crystal & system & functional & remark & out-of-plane polar displacement of cations relative to anions in cation layer 1 [angstrom] & out-of-plane polar displacement of cations relative to anions in cation layer 2 [angstrom] & out-of-plane polar displacement of cations relative to anions in cation layer 3 [angstrom] & out-of-plane polar displacement of cations relative to anions in cation layer 4 [angstrom] & out-of-plane polar displacement of cations relative to anions in cation layer 5 [angstrom] \\
\hline
a shorted capacitor of polar (Pca21) Hf0.5Zr0.5O2 (111) between Ru(0001) electrodes & 6 cation planes thick, ordered alloy, hcp Ru strained to fit the film, abrupt single-domain model, polarization counted from cubic fluorite, with 1/2 O removed and 1/2 F added for each outermost cation at its top interface, polarized toward the top interface, planes counted from the interface that the polarization points away from & r2SCAN+rVV10 & not checked against measurements & 0.15 & 0.18 & 0.17 & 0.17 & 0.17 \\